bare W(110) against amorphous Si3N4 having 4.3 NH2 and 4.3 NH sites per nm², initial uptake of bis(ethylbenzene)molybdenum after the inhibitor (dimethylamino)trimethylsilane (100 Pa; a full layer wherever it stays), p_precursor = 10 Pa by transition-state theory on rev-vdW-DF2//r2SCAN+rVV10 (no better than guessing on published processes) (remark: this method missed its lab check on sticking probabilities; first steps on ideal surfaces, not a film's selectivity; one patch of a glass that a learned potential made; the slab has a lower form; this approach missed its lab check on selectivity; uptake on Si3N4 is rough; uptake on W(110) is rough) => orders of magnitude by which uptake on W(110) is faster than on Si3N4 at 150 °C 3.7, orders of magnitude by which uptake on W(110) is faster than on Si3N4 at 250 °C 3.0, orders of magnitude by which uptake on W(110) is faster than on Si3N4 at 350 °C 2.5